| compound | symmetry | case | method | remark | result |
|---|---|---|---|---|---|
| PdFe₆ | #12 | - | PET-OMat-S (machine-learned potential) | - | Hill shear modulus 64.43 GPa; modulus of elasticity (Hill average) 169.9 GPa; Poisson's ratio νH in the Hill approximation 0.319; longitudinal acoustic velocity (polycrystalline average) 5.329 km/s; transverse acoustic velocity vT in polycrystalline form 2.749 km/s; θD from elastic constants 397.2 K |
| BaTa4C6 | P4/mmm | on the lattice of BaTa4O6 | r²SCAN | - | average nearest-neighbor distance 2.096 Å; mean first-shell distance at the C site 2.066 Å |
| CaMgGe | #189 | +1.6% [0001] uniaxial strain | PBEsol | - | calculated E_gap 0.00 eV |
| CaB₄O₇ (calcium tetraborate) | #63 | (001) in-plane biaxial strain of +1.2% | mBJ | - | calculated E_gap 8.18 eV |
| hcp Ni | P63/mmc | - | PBEsol | without LO-TO splitting | maximum zone-center phonon frequency (no LO-TO splitting) 306 cm⁻¹ |
| Ti₃Te₂Se | #155 | - | PBEsol | - | ΔHf -0.85 eV/atom |
| YAlCl6 | C2 | +2% biaxial strain in the (001) plane, other dimensions held | HSE06+D3 | - | calculated minimum direct band gap 5.889 eV; energy difference ΔE with respect to the unstrained lattice 3.661 meV per atom; mean in-plane normal stress in the tension-positive convention 1.216 GPa |
| CsRb₂Ag₃As₂ | #166 | (0001) in-plane biaxial strain of -3% | LAK | - | calculated minimum direct band gap 1.583 eV |
| Be₈CoIrAl₂ | #115 | - | PBEsol0 | doubtful: the k-points may have missed a band edge, or a crossing of bands | calculated minimum direct band gap 1.644 eV |
| Cs₂KInH₄ | #8 | - | EV93 | - | average ε∞ 3.703; polarization-averaged long-wavelength refractive index 1.924 |
| CdAlF₅ | #71 | - | RPA@r2SCAN | - | ΔHf -3.19 eV/atom |
| La₂Pt₄InSi₃ | #115 | (001) in-plane biaxial strain of -1% | PBEsol | - | average volume per atom 18.8 Å^3/atom |
| MgCdZn₄Se₆ | #156 | -0.75% [1-100] uniaxial strain | PBEsol | - | me* 0.10 m₀ |
| Sc2PAlO6 | R3 | - | PBEsol | doubtful | me* 3.14 m₀ |
| Pd₃PtCu₄ | #123 | P4/mmm ordered phase, 33% dissimilar pairs | EAM (force field) | - | energy relative to the ordered Im-3m structure -17.71 meV per atom |
| KNaSrCaI₆ | #146 | +2% [11-20] uniaxial strain | PBEsol+D3 | - | calculated minimum direct band gap 3.885 eV |
| GaAl₇P₂As₆ | #6 | - | PET-OMAD-S (machine-learned potential) | - | K0 70 GPa |
| SrCoCuZn | #160 | - | HSE06 | - | net spin moment 0.45 μB per atom |
| W₂RuCo₂Si₄ | #156 | - | PBEsol | without LO-TO splitting | maximum zone-center phonon frequency (no LO-TO splitting) 395 cm⁻¹ |
| TiSTe | #10 | - | HSE06 | - | calculated E_gap 0.00 eV |
| W3NiB3 | Cmcm | - | PBE | - | lattice parameter a 3.207 Å; lattice parameter b 8.451 Å; cell parameter along the c axis 10.79 Å |
| Ti4Mn3Rh | P4/mmm | -1.5% uniaxial strain along [110] | r²SCAN | - | mean ε_trans 0.522 % |
| Ca₄AgSnN₂ | #38 | - | LAK | doubtful: it includes the strain energy of another functional's geometry | ΔHf -0.70 eV/atom |
| BaTaIrO6 | P312 | - | HSE06 | - | net spin moment 0.22 μB per atom |